First-principles data

[HSE06 hybrid DFT] a regular C-C bond with added 2 H near the interface of SiO2 on the polar faces of 4H-SiC (model 4), 1.1 Å into the 4H-SiC from interface 1, the Si face, (0001), of 4H-SiC against SiO2 (remark: one site in one model; one charge is only metastable; this method missed its lab check): +1/0 trap level above the valence band edge of 4H-SiC = -0.09 eV, 0/-1 trap level above the valence band edge of 4H-SiC = 4.60 eV